Calculated properties

Ta7B2 in C2/m was studied in DFT-r2SCAN, where its mean atomic volume equals 15.4 Å³ per atom.
Ru2InSb5 in Cmc21 was studied in r2SCAN+rVV10, where its mean atomic volume equals 21.8 Å³ per atom.
Ba2MoN2 in P-1 was studied in DFT-r2SCAN, where its mean atomic volume equals 24.5 Å³ per atom.
HfTi3O5 in Cm was studied in r2SCAN+U, where its mean atomic volume equals 11.9 Å³ per atom.